Q: What does HSE06 hybrid DFT give for CsMnBr3 (10-10) in P6_3/mmc (19.6 Å film) (remark: not the ground state)?
A: The theoretical band gap is 3.9 eV.

As measured, AuZn (CsCl type, Pm-3m) has a band gap of 0 eV (a metal, no gap).
Q: What does HISS+SOC give for AuZn in P2_13?
A: The theoretical band gap is 0.0 eV.

Task: estimate the HSE06 hybrid DFT result for a thin film exposing the (110) face of SrTiF6 (about 9 Å thick (on the ordered crystal's own axes), with Cl for the outermost F).
Answer: theoretical band gap 1.8 eV

Q: What does HSE06 hybrid DFT give for Ti2V2C3N (11-20) in R-3m (5.9 Å film)?
A: The theoretical band gap is 0.0 eV.

Task: estimate the HSE06 hybrid DFT result for the (110) surface of Ba3Au in Cmcm (4.2 Å film).
Answer: theoretical band gap 0.0 eV

Q: What does r2SCAN meta-GGA give for CaCoB in P4/nmm?
A: The theoretical band gap is 0.0 eV.

Q: What does r2SCAN meta-GGA give for Al2Ga2NPAs2 in C2?
A: The theoretical band gap is 0.9 eV.

Task: estimate the HSE06 hybrid DFT result for Zr2Sb (100) in I4/mmm (8.2 Å film).
Answer: theoretical band gap 0.0 eV

Q: What does HSE06@PBE give for HfSnS4 in Imma?
A: The theoretical band gap is 1.2 eV.

Task: estimate the SCAN+rVV10 result for RbCu2I3 in Pnma.
Answer: theoretical band gap 2.4 eV

Task: estimate the HSE06 hybrid DFT result for Be4SiC3N8 in C2.
Answer: theoretical band gap 5.1 eV

Q: What does vdW-DF-C09 give for AgCu (110) in P4/mmm (8.2 Å film)?
A: The theoretical band gap is 0.0 eV.

Q: What does PBEsol+DMFT give for Zr3Pt2PdAlIn2 in Amm2?
A: The theoretical band gap is 0.0 eV.

Q: What does HSE06 hybrid DFT give for Na2PdSe2 (100) in Cmc2_1 (3.7 Å film)?
A: The theoretical band gap is 2.1 eV.

Task: estimate the PBEsol+DMFT result for Ti6P2O in C2/m.
Answer: theoretical band gap 0.0 eV

Task: estimate the vdW-DF-cx result for V2CAs2 in R-3m.
Answer: theoretical band gap 0.0 eV